gas-phase reaction BiCl3 + NH3 → BiCl2(NH2) + HCl by PBE0-D3(BJ) (remark: not checked against measurements) → reaction enthalpy ΔH_r at T = 298 K 82.8 kJ mol⁻¹, entropy of reaction, ΔS_rxn (T = 298 K, P = 1 bar) 12 J/(mol K)